DFT results

vdW-DF predicts that a neutral Zr vacancy (site 1 of 2) in Zr3MoRu2Si3 in Cm (27-atom cell) has a density of states within about 0.4 eV of the Fermi level of 0.582 states/eV per atom.
HISS predicts that the V-Pd compound VPd₂ in C2/m has a density of states within about 0.4 eV of the Fermi level of 0.602 states/eV per atom.
HISS gives a silver-on-zinc substitution (AgZn) (site 2 of 5) in Ca-Ni-Zn compound Ca₂NiZn₇ in C222 (sublattice concentration 1/21) (remark: doubtful) a density of states within about 0.4 eV of the Fermi level of 0.341 states/eV per atom.
BEEF-vdW gives a neutral H interstitial in MoCoNi2 in I4/mmm (36-atom cell) a density of states within about 0.4 eV of the Fermi level of 1.004 states/eV per atom.